crystal	space group	case	theory	remark	surface energy [J/m²]
Pb2ZrTiO6	P4mm	(001) surface	r2SCAN	-	0.7
Sr9La6Al6Tc4O35	Immm	(101) surface	r2SCAN	may be polar	1.8